Task: estimate the transition-state theory on r2SCAN+rVV10 result for the reaction O-[C6H15Si]* + HfCl4 → O-HfCl3* + [C6H15Si]Cl at a full inhibitor layer of butyl(dimethylamino)dimethylsilane (bound by SiMe2(nBu)(NMe2) + H* → SiC6H15* + C2H7N; 2.5 per nm²) on amorphous HfO2 surface with an OH density of 6.7 nm⁻² (10 Pa gas pressure, 1.19 nm² cell) (remark: not checked against measurements; one patch of a glass that a learned potential made; with estimated vibrations).
Answer: log10 of the net rate per site in s⁻¹ at 150 °C, for this reaction in the absence of competing ones -20.3, log10 of the net rate per site in s⁻¹ at 250 °C, for this reaction in the absence of competing ones -16.8 and log10 of the net rate per site in s⁻¹ at 350 °C, for this reaction in the absence of competing ones -14.5